DFT results

[PBEsol] trigonal Mn2Rh3Ge (P-3m1, trigonal), pressurized to 6 GPa: a = 4.199 Å, cell length c = 5.154 Å, ρ = 10.37 g/cm3, average nearest-neighbor distance ⟨dNN⟩ = 2.565 Å, min. Rh–1NN distance = 2.563 Å, distance from rhodium to the furthest atom in its first coordination sphere = 2.587 Å
[r²SCAN] monoclinic Ti5Co2 (C2/c, monoclinic), -2% strain applied along the [010] axis: a = 13.77 Å, b = 5.466 Å, cell length c = 5.670 Å, ρ = 5.570 g/cm3, average nearest-neighbor distance ⟨dNN⟩ = 2.326 Å, min. Co–1NN distance = 2.296 Å
[r²SCAN] hexagonal Sc3YN2 (P63/mmc, hexagonal), pressurized to 4 GPa: a = 3.209 Å, cell length c = 21.88 Å, ρ = 4.285 g/cm3, average nearest-neighbor distance ⟨dNN⟩ = 2.375 Å, min. Sc–1NN distance = 2.191 Å, distance from scandium to the furthest atom in its first coordination sphere = 2.277 Å
[r²SCAN] Lu4CO3 (Cmmm), -1.5% biaxial strain in the (001) plane: a = 6.606 Å, b = 9.331 Å, cell length c = 3.391 Å, ρ = 12.07 g/cm3, average nearest-neighbor distance ⟨dNN⟩ = 2.325 Å, min. O–1NN distance = 2.333 Å